DFT results

We ran HSE06 hybrid DFT on substitutional C on the Si sublattice with added H, close to the interface of SiO<sub>2</sub> on 4H-SiC(11-20) (0.9 Å on the 4H-SiC side of interface 1) (remark: one site in one model; shallow levels aren't counted) and found that its thermodynamically stable charge state with E<sub>F</sub> at the 4H-SiC valence band maximum is 1 e and its equilibrium charge state at E<sub>F</sub> = E<sub>C</sub> in 4H-SiC is -1 e.
We ran RPBE-D3//r²SCAN+rVV10 on aniline adsorbed on fluorinated hexagonal La2O3(0001), with 15.0 F per nm² (undissociated, 0.83 molecules/nm²) (remark: not checked against measurements; one of several forms of this termination; the surface is metastable, as it has a lower form) and found that its binding energy to the surface (negative if bound) is -1.02 eV.